Calculated properties

At the r2SCAN+rVV10 level, UPdRbS₃ [Cmcm, no. 63] shows an abs(m_spin) on U (SOC) of 1.26 μ_B.
At the r²SCAN level, NiBa₂Te₂F₂ [P4̄m2, no. 115] shows an abs(m_spin) on Ni (SOC) of 0.57 μ_B.
At the r2SCAN+U level, K3Ca2PuO6 [C2/m] shows an abs(m_spin) on Pu (SOC) of 2.63 μ_B and a net spin moment with SOC of 2.84 μB per formula unit.
At the r²SCAN level, CoPt5Cu4 [P4/mmm] shows an abs(m_spin) on Co (SOC) of 2.24 μ_B and a net spin moment with SOC of 2.86 μB per formula unit.
At the r²SCAN level, EuNpO₄(OH)·H₂O [P1̄, no. 2] shows an abs(m_spin) on Eu (SOC) of 6.03 μ_B and a net spin moment with SOC of 6.29 μB per formula unit.
According to r2SCAN+rVV10, Zn4MnTe5 [Cm] has an abs(m_spin) on Mn (SOC) of 4.32 μ_B.
At the r²SCAN level, Pu₂RbF₇ [Cmmm, no. 65] shows an abs(m_spin) on Pu (SOC) of 4.22 μ_B and a net spin moment with SOC of 9.70 μB per formula unit.
According to r2SCAN+U, CaCuCmO₃Cl [P4/nmm, no. 129] has an abs(m_spin) on Cu (SOC) of 0.57 μ_B and a magnitude of the Cm spin magnetic moment with spin-orbit coupling of 6.15 μ_B.
According to r2SCAN+rVV10, PuAl₂Cl₈ [C2/c, no. 15] has an abs(m_spin) on Pu (SOC) of 5.31 μ_B and a net spin moment with SOC of 5.87 μB per formula unit.
According to r2SCAN+rVV10, Np₃CdRb₂S₈ [Cm, no. 8] has an abs(m_spin) on Np (SOC) of 2.76 μ_B.
According to r2SCAN+rVV10, PuNa₂KBr₆ [R3, no. 146] has an abs(m_spin) on Pu (SOC) of 4.64 μ_B and a net spin moment with SOC of 4.86 μB per formula unit.
According to r2SCAN+rVV10, Na2TlGdI6 [C2] has an abs(m_spin) on Gd (SOC) of 6.98 μ_B and a net spin moment with SOC of 6.98 μB per formula unit.
According to r²SCAN, Co2Pd9Au [P4/mmm] has an abs(m_spin) on Co (SOC) of 2.33 μ_B and a net spin moment with SOC of 6.91 μB per formula unit.
At the r2SCAN+rVV10 level, UBaCs₂Se₄ [P2/m, no. 10] shows an abs(m_spin) on U (SOC) of 1.89 μ_B and a net spin moment with SOC of 1.91 μB per formula unit.
At the r2SCAN+U level, VTlCs₂OF₅ [I4mm, no. 107] shows an abs(m_spin) on V (SOC) of 0.75 μ_B and a net spin moment with SOC of 1.00 μB per formula unit.
At the r2SCAN+U level, BiNiPuO6 [P-31c] shows an abs(m_spin) on Ni (SOC) of 1.67 μ_B and an abs(m_spin) on Pu (SOC) of 1.10 μ_B.